Calculated properties

When Ga(OH)2(H2O)-OGa(OH)2(H2O) (Ga2O3 cluster model) + F⁻ at TS1 of aqueous Ga-O bond cleavage (3 further explicit waters, etchant at 1 mol/L, a path on which the metal first binds the new group; at this point: Ga-F forms) is calculated with B3LYP-D4/C-PCM, the modulus of the imaginary frequency ωi is 86 cm-1 and the attack angle relative to the bond to the leaving group is 67 deg.
We ran r²SCAN on the Mg_Mo-O_i pair in Mo [Im-3m] (108-site supercell, 1.84 Å apart, sharing 4 host neighbours, O beside 5 Mo) and found that its change in relaxation volume upon pair formation is -2.6 Å³, its maximum displacement d_max of the host atoms is 0.28 Å, its Bader charge on Mg is 1.52 e, its closest Mg-Mo contact is 2.64 Å, its off-centre shift of magnesium relative to its lattice site is 0.36 Å and its Bader charge on O is -1.33 e.
When a Ga atom (bonded to 4 O at 1.83 to 1.87 Å) (the higher in coupling of 2 such) in amorphous In-Ga-O with In:Ga = 1:2 (defect-free, quenched sample 6) is calculated with LAK on r²SCAN geometries (remark: such values missed their lab check; a learned potential made the glass), the quadrupole interaction constant C_Q of the ⁷¹Ga nucleus is 15.2 MHz.
When a Ga atom (neighbours O at 1.81, 1.87 and 1.89 Å; H at 1.61 Å; nearest metal Zn at 3.01 Å; 1.61 Å from the defect) at an O vacancy holding one H (charge +1; as H on metal; the missing O was bonded to 2 In, 1 Ga and 1 Zn; nearest metals Ga at 2.1 Å, In at 2.2 Å, Zn at 2.3 Å, In at 2.9 Å and Ga at 3.5 Å) in amorphous phase of In-Ga-Zn-O with 2:3:1 cation stoichiometry is calculated with HSE06 ΔSCF on r²SCAN geometries (remark: not checked against measurements; a learned potential made the glass; without the cell's charged background, about 0.2 eV higher per unit of positive charge), the Ga 2p chemical shift in binding energy, referenced to the average of all Ga sites in the defect-free film is -0.60 eV.
We ran DD-PBE0 on HSE06 geometries on Mn_{Ga} in alpha-GaN (charge +1, spin 3/2, about Cs symmetry, nucleus: Ga with 4 N at 1.93 to 2.02 Å, 3.18 Å from the atom with the most spin) (remark: the isotropic part lacks core polarization) and found that its ⁶⁹Ga isotropic hyperfine coupling is 19.2 MHz and its anisotropic part (A∥ − a_iso)/2 of the ⁶⁹Ga hyperfine interaction is 1.08 MHz.
When the reaction IrCl(CO)* → IrCl* + CO* on Si-terminated IrSi(011) (axes b < a < c) precovered with 2.5 Cl per nm² (1.57 nm² cell) is calculated with rev-vdW-DF2, the Ir–C distance in the transition state, breaking bond is 2.59 Å, the ν_imag of the transition state (magnitude, slab frozen) is 125 cm-1, the net charge on the adsorbate at the saddle point (Bader partitioning) is -0.88 e and the ZPE correction to the forward barrier is -0.02 eV.
When interstitial Ir in alpha-Al2O3 [R-3c] (charge 0, spin 1/2, about C1 symmetry, nucleus: Al with 6 O at 1.85 to 1.97 Å, 4.11 Å from the atom with the most spin) is calculated with DD-PBE0 on HSE06 geometries (remark: this charge is never the stable one), the ²⁷Al CQ is 1.94 MHz and the integrated spin magnetization in the atom's Voronoi volume is 0.006 electrons.
We ran r²SCAN on interstitial H at the full screw dislocation core in TeZn [F-43m] (Burgers vector 1/2⟨110⟩, line along ⟨110⟩, lowest core structure found, one defect per 17.3 Å of line) (remark: not checked against measurements) and found that its ε(+1/-1) − E_VBM,bulk at the core is 0.51 eV and its (+1/-1) transition level above the bulk valence band maximum for the defect in bulk material is 0.82 eV.
We ran DD-RSH-CAM on B_{Nb} in ferroelectric LiNbO3 [R3c] (remark: the carriers may be the host's own; a charge may not be stable) and found that its highest stable defect charge state is 4 e.
We ran PBEsol (partly with r²SCAN force constants) + T-matrix and Boltzmann transport on C_{Be} in alpha-BeO (charge -2, C relaxed off the site, like an interstitial beside a vacancy, no free-carrier scattering, 1e20 defects/cm³) (remark: the same calculation in r2SCAN missed its lab check on dopants that give free carriers) and found that its average defect scattering rate of 3 THz phonons from mass contrast alone is 0.0059 ns⁻¹, its average defect scattering rate of 4 THz phonons from mass contrast alone is 0.019 ns⁻¹, its average defect scattering rate of 6 THz phonons from mass contrast alone is 0.11 ns⁻¹, its average defect scattering rate of 8 THz phonons from mass contrast alone is 0.45 ns⁻¹, its average defect scattering rate of 12 THz phonons from mass contrast alone is 2.9 ns⁻¹ and its average defect scattering rate of 16 THz phonons from mass contrast alone is 2.9 ns⁻¹.
When (CH3)2NNH2 on Ru(0001) with 2.0 preadsorbed CH2CHCHCH2 per nm² (1.02 nm² cell) is calculated with r²SCAN+rVV10//rev-vdW-DF2 (remark: the same calculation in rev-vdW-DF2 missed its lab check on clean surfaces), the adsorption energy, with more negative values meaning stronger binding is -1.35 eV and the adsorption energy difference from the bare surface (positive if weaker) is 0.72 eV.
When the removal of one surface atom as ZrBr4(g) on ZrN (100) surface, bare before adsorption, with 7.2 × 10¹⁴ Br atoms/cm² adsorbed (0.84 nm² cell) is calculated with rev-vdW-DF2//r²SCAN+rVV10 (remark: not checked against measurements; an upper bound), the energy cost of removal at the easiest site found, with any ligands abstracted from the surface is 4.61 eV.
We ran r²SCAN+rVV10 on a 3-atom Ru cluster on Si(100)-(2×1), with one Cl on each dimer atom (lowest form found, including any reaction with the surface) (remark: this method missed its lab check; an atom lies within the surface; may include a change of the surface itself; it reacts with the surface, and a lower structure may well be missing) and found that its average adatom–adatom binding energy per atom of the cluster, isolated-adatom reference (positive = attractive) is 0.56 eV.
When the proton-transfer transition state of the gas-phase ligand exchange InF3 + CH3C(O)OH → In(CH3C(O)O)F2 + HF (singlet path) is calculated with ωB97X-D3(BJ), the forming H–F bond length is 0.97 Å and the Mayer bond order of the developing hydrogen–fluorine bond is 0.84.
We ran r²SCAN+rVV10 on the reaction O-H* + SiMe(OMe)3 + H2O → O-SiMe(OMe)2* + MeOH + H2O (first ligand exchange) on (101)-oriented alpha-cristobalite SiO2 with a silanol number of 4.9 OH/nm2 (all single silanols) (1.63 nm² cell) and found that its highest occupied level of the slab relative to the vacuum level before the reaction is -8.31 eV, its slab LUMO energy relative to vacuum before the reaction step is -1.60 eV and its Δμ⊥ per cell (TS minus unreacted surface, positive toward vacuum) is 0.30 e Å.
We ran a mean-field microkinetic model on rev-vdW-DF2 (worse than guessing on published processes) on thermal ALD of Rh on Rh(100) from Rh(hfac)(CO)2, then H2 (doses: 10 Pa for 2 s then 100 Pa for 10 s, with 5 s purges, hfac: hexafluoroacetylacetonate) (remark: this model missed its lab check; the model has no sink for the precursor's carbon, so any that stays limits growth; self-limited growth) and found that its net Rh growth per cycle at 200 °C is 0.21 atoms/nm², its net Rh growth per cycle at 300 °C is 0.47 atoms/nm² and its net Rh growth per cycle at 400 °C is 0.32 atoms/nm².
We ran LAK on r²SCAN geometries on a Zn atom (bonded to 4 O; 2.49 Å from the defect) at interstitial H (charge -1; as H on metal; nearest metals Zn at 1.7 Å, Zn at 1.9 Å, Zn at 2.5 Å, Zn at 2.8 Å and Zn at 3.1 Å) in amorphous phase of In-Ga-Zn-O with 2:1:3 cation stoichiometry (remark: such values missed their lab check; a learned potential made the glass; usually not the lowest form at this charge; includes a lasting rearrangement of the glass) and found that its C_Q (e²qQ/h) of ⁶⁷Zn is -16.0 MHz.
We ran ωB97M-V/SMD//B3LYP-D4 on the first transition state in the aqueous cleavage of the Sc-N bond of Sc(OH)2(H2O)-NHSc(OH)2(H2O) (a cluster model of ScN) by H2O2 (keeping its O-O bond) (3 further explicit waters, etchant at 1 mol/L, a path on which the metal first binds the new group; at this point: Sc-O forms and H transfer) and found that its WBI of the Sc–N bond to the leaving group is 0.47, its IAO charge on the central Sc atom is 1.40 e, its q_IAO(leaving N) is -1.01 e and its forming-bond Sc–O Wiberg index is 0.13.
We ran PBEsol ΔSCF on r²SCAN+rVV10 geometries on a surface Ti atom (bonded to 7 Si, and to S of the adsorbate; 0.1 Å below the adsorbate-free surface's top heavy atom) beside adsorbed atomic S on clean C54-TiSi2(001) slab (coverage 0.64 per nm²) (remark: its lab check passed, but had no case like this; the thin slab distorts; the surface is metastable, as it has a lower form) and found that its Ti 2p3/2 CLS relative to the substrate component is 0.48 eV.
When the Sr4Zr3O10 member of the Ruddlesden-Popper homologous series ((001) film at 0% biaxial strain, space group P21/c, the ideal Ruddlesden-Popper cell's axes a ≤ b) is calculated with LDA (remark: the same calculation in PBEsol on the r2SCAN+rVV10 structure missed its lab check; the Ruddlesden-Popper cell can't hold tilts that may lower it), the optical dielectric constant ε_opt (E ∥ a) is 4.46, the relative permittivity at optical frequencies for E ∥ b is 4.46 and the clamped-ion dielectric constant in the c direction is 4.41.
When a Cl atom (bonded to Hf, and to Hf of the surface; accepting an H bond from O) of intact adsorbed HfCl4 on monoclinic HfO2(001) hydroxylated to 7.6 bridged OH groups/nm² (coverage 0.95 per nm²) is calculated with r²SCAN ΔSCF on r²SCAN+rVV10 geometries (remark: its lab check passed, but had no case like this; partly dissociated, with a bond stretched by over 18%), the Cl 2p3/2 binding energy (referenced to the vacuum level of the adsorbate-free surface, calibrated to one measured line) is 203.88 eV.
When the transition state of the gas-phase ligand exchange Pt(CH3)3Cp + Zn(C2H5)2 → Pt(C2H5)(CH3)2Cp + Zn(C2H5)(CH3) (singlet path, step 2 of 2) is calculated with ωB97X-D3(BJ), the Pt–C distance (bond broken in the reaction) is 2.32 Å, the MBO of the Pt–C bond that breaks in the reaction is 0.39, the Zn–C distance (bond broken in the reaction) is 3.11 Å, the MBO of the Zn–C bond that breaks in the reaction is 0.03, the Pt–C separation for the bond created by the reaction is 2.13 Å and the Mayer bond order of the Pt–C bond formed in the reaction is 0.85.
We ran r²SCAN on palladium hopping between interstitial positions in RuSi [Pm-3m] and found that its Bader charge on Pd at the saddle point is -1.08 e, its μ(Pd) at the transition state is 0 Bohr magnetons, its relaxation volume ΔV_rel at the transition state is 28.6 Å³, its minimum Pd-Si distance at the transition state is 2.08 Å and its minimum Pd-Ru distance at the transition state is 2.35 Å.
We ran LAK on r²SCAN geometries on zinc-blende SiC (3C, F-43m) with 6.25% Zn substitution on the Si sublattice (3.0×10²¹ dopants/cm³) (periodic array of neutral dopants, at the undoped r2SCAN lattice, no spin-orbit coupling) (remark: not checked against measurements) and found that its calculated host bandgap before doping is 2.134 eV.